Calculated properties

| crystal | system | theory | remark | Ns↑ − Ns↓ in the atom's PAW sphere [electrons] | np↑ − np↓ within the atomic PAW sphere [electrons] | d component of the site-projected spin magnetisation (PAW sphere) [electrons] |
|---|---|---|---|---|---|---|
| amorphous InGaZnO4 cooled from the melt at 270 K/ps | Zn atom (neighbours O at 1.92, 2.02, 2.02 and 2.10 Å; nearest metal Zn at 2.79 Å; 4.15 Å from the defect) at interstitial H (charge 0; as H on metal; nearest metals Zn at 1.7 Å, Ga at 2.4 Å, Zn at 2.5 Å, Ga at 2.8 Å and In at 3.0 Å) | r2SCAN meta-GGA | a learned potential made the glass; the structure isn't a minimum in HSE06; this form is never the stable one in HSE06 | -0.001 | 0.002 | 0.006 |